Computed values

| Compound | Space group | Method | Result |
|---|---|---|---|
| tetragonal Al₂MgY₃ | P4/mmm | r2SCAN | principal component of the electric field gradient at the magnesium site 0.87 ×10²¹ V/m²; η_Q(Mg) 0.00; Mg quadrupolar coupling constant C_Q (absolute value) 4.17 MHz; maximum magnesium nuclear quadrupole resonance (NQR) frequency 1.25 MHz; principal component of the electric field gradient at the aluminum site -0.62 ×10²¹ V/m²; η_Q(Al) 0.00 |
| monoclinic Al₂Pt₅Pd₅ | C2/m | r2SCAN | principal component of the electric field gradient at the aluminum site -0.94 ×10²¹ V/m²; η_Q(Al) 0.97; Al quadrupolar coupling constant C_Q (absolute value) 3.34 MHz; maximum aluminum nuclear quadrupole resonance (NQR) frequency 0.887 MHz |
| monoclinic YTlK₂Cl₆ | P2₁/c | r2SCAN+rVV10 | principal component of the electric field gradient at the potassium site 1.16 ×10²¹ V/m²; η_Q(K) 0.74; K quadrupolar coupling constant C_Q (absolute value) 1.70 MHz; maximum potassium nuclear quadrupole resonance (NQR) frequency 0.922 MHz; principal component of the electric field gradient at the thallium site -4.64 ×10²¹ V/m²; η_Q(Tl) 0.63 |
| monoclinic Au₂EuCe | P2₁/m | r2SCAN | principal component of the electric field gradient at the europium site 7.54 ×10²¹ V/m²; η_Q(Eu) 0.82; Eu quadrupolar coupling constant C_Q (absolute value) 165 MHz; maximum europium nuclear quadrupole resonance (NQR) frequency 44.8 MHz |
| monoclinic NaMoO₅P | C2/c | r2SCAN+U | principal component of the electric field gradient at the sodium site 1.39 ×10²¹ V/m²; η_Q(Na) 0.77; Na quadrupolar coupling constant C_Q (absolute value) 3.50 MHz; maximum sodium nuclear quadrupole resonance (NQR) frequency 1.91 MHz; principal component of the electric field gradient at the molybdenum site -16.9 ×10²¹ V/m²; η_Q(Mo) 0.53 |
| tetragonal CuSr₂O₂Cl₂ | I4/mmm | r2SCAN+U | principal component of the electric field gradient at the chlorine site 0.25 ×10²¹ V/m²; η_Q(Cl) 0.00; Cl quadrupolar coupling constant C_Q (absolute value) 0.484 MHz; maximum chlorine nuclear quadrupole resonance (NQR) frequency 0.242 MHz |
| rhombohedral Mo₃V₂Ti₂ | R-3m | r2SCAN | principal component of the electric field gradient at the titanium site 0.05 ×10²¹ V/m²; η_Q(Ti) 0.00; Ti quadrupolar coupling constant C_Q (absolute value) 0.288 MHz; maximum titanium nuclear quadrupole resonance (NQR) frequency 0.062 MHz; principal component of the electric field gradient at the vanadium site 0.09 ×10²¹ V/m²; η_Q(V) 0.00 |
| hexagonal InAuMg | P-62m | r2SCAN | principal component of the electric field gradient at the magnesium site -0.93 ×10²¹ V/m²; η_Q(Mg) 0.64; Mg quadrupolar coupling constant C_Q (absolute value) 4.46 MHz; maximum magnesium nuclear quadrupole resonance (NQR) frequency 1.25 MHz; principal component of the electric field gradient at the indium site -5.40 ×10²¹ V/m²; η_Q(In) 0.51 |